r2SCAN run on cinnabar HgTe, selenium atom occupying a tellurium lattice site, 1 out of 12 finished: substitution energy = -0.13 eV
r2SCAN run on full-Heusler VCo2Sn, bismuth atom occupying a tin lattice site, 1 out of 8 (remark: doubtful: it includes the strain energy of another functional's geometry) finished: substitution energy = 1.60 eV
PBEsol run on Hf4C3N in Pm-3m, B substituting for C, 1 in 12 (remark: doubtful) finished: substitution energy = 1.01 eV
PBEsol run on CsKHCl in P4mm, sulfur atom occupying a chlorine lattice site, 1 out of 8 finished: substitution energy = 2.95 eV
PBE+D3(BJ) run on K3GaO3 in C2/m, Sr substituting for K (6-fold site), 1 in 12 finished: substitution energy = -0.06 eV
PBEsol run on NbAsO5 in P4/nmm, germanium atom occupying an arsenic lattice site, 1 out of 4 finished: substitution energy = 0.40 eV
PBE run on Sc6In2CN in Fm-3m, lead atom occupying an indium lattice site, 1 out of 8 finished: substitution energy = 0.06 eV
PBE+D3(BJ) run on HfSe2 in P-3m1, indium atom occupying a hafnium lattice site, (0001)-oriented, in-plane biaxial strain of -1.5%, 1 of 9 sites doped finished: substitution energy = 3.59 eV